Computed values

MgCdTe2 [No. 122]; r²SCAN+rVV10; shear modulus μ 13 GPa; Young's modulus (Y) 36 GPa
Lu3Pt4 [No. 148]; r²SCAN+rVV10; shear modulus μ 37 GPa; Young's modulus (Y) 103 GPa
SrNiTeO6 [No. 149]; r²SCAN+rVV10; shear modulus μ 56 GPa; Young's modulus (Y) 144 GPa
AgIn3P2Te2 [No. 115]; r²SCAN+rVV10; shear modulus μ 20 GPa; Young's modulus (Y) 54 GPa
orthorhombic AgAlO2; r²SCAN+rVV10; shear modulus μ 31 GPa; Young's modulus (Y) 87 GPa
K2Ti4O9 [C2/m]; r2SCAN; shear modulus μ 38 GPa; Young's modulus (Y) 98 GPa
LaAgSi2 [No. 63]; r2SCAN; shear modulus μ 57 GPa; Young's modulus (Y) 143 GPa
Ag2CdSiO4 [No. 7]; r2SCAN; shear modulus μ 12 GPa; Young's modulus (Y) 33 GPa
In(OH)3 [No. 148]; r2SCAN; shear modulus μ 44 GPa; Young's modulus (Y) 111 GPa
Sc2In2S [No. 166]; r2SCAN; shear modulus μ 27 GPa; Young's modulus (Y) 73 GPa
Mn3Zn11 [No. 65]; r2SCAN; shear modulus μ 52 GPa; Young's modulus (Y) 131 GPa
SrCd2 [No. 74]; r2SCAN; shear modulus μ 15 GPa; Young's modulus (Y) 40 GPa
In7Ga24VN32 [No. 215]; r2SCAN; shear modulus μ 91 GPa; Young's modulus (Y) 234 GPa
Y2CoGe4 [Amm2]; r2SCAN; shear modulus μ 55 GPa; Young's modulus (Y) 139 GPa
ZrIrAl [No. 38]; r2SCAN; shear modulus μ 87 GPa; Young's modulus (Y) 225 GPa
SrIr2Ge2 [No. 139]; r²SCAN+rVV10; shear modulus μ 77 GPa; Young's modulus (Y) 187 GPa
Sc2Zr3N4 [No. 12]; r²SCAN+rVV10; shear modulus μ 134 GPa; Young's modulus (Y) 329 GPa
BaYTl2 [No. 123]; r²SCAN+rVV10; shear modulus μ 21 GPa; Young's modulus (Y) 54 GPa
orthorhombic BiSbSe3; r²SCAN+D4; shear modulus μ 14 GPa; Young's modulus (Y) 36 GPa
Bi7TcSb24Se48 [No. 1]; r²SCAN+rVV10; shear modulus μ 10 GPa; Young's modulus (Y) 26 GPa
CaCu4Ga2 [I4/mmm]; r2SCAN; shear modulus μ 40 GPa; Young's modulus (Y) 106 GPa
Sn3SbAs2 [No. 164]; r²SCAN+rVV10; shear modulus μ 39 GPa; Young's modulus (Y) 98 GPa
K2HgTe2 [No. 72]; r²SCAN+rVV10; shear modulus μ 7 GPa; Young's modulus (Y) 18 GPa
LaNi2Rh3 [No. 191]; r2SCAN; shear modulus μ 73 GPa; Young's modulus (Y) 192 GPa